* CaMgSn2O6 [C2/m], 2 + 2 superlattice: HSE06+BSE BSE refractive index at 589 nm 2.004
* Si2Ge2N4SO [Cm, monoclinic], 1 + 1 superlattice: G0W0+BSE BSE refractive index at 589 nm 2.024